With DFT-r2SCAN, we obtain for AlOF (Pmn21) a magnetic moment of 0.0 μB per atom.
Calculations on LiPtGa2 (Fm-3m) with DFT-PBEsol yield a logarithmic mean energy of the phonons that couple of 11.5 meV, a London penetration depth without defects of 33 nm, a coherence length without defects of 2970 nm and a product of λ and the phonons' mean square energy of 126 meV².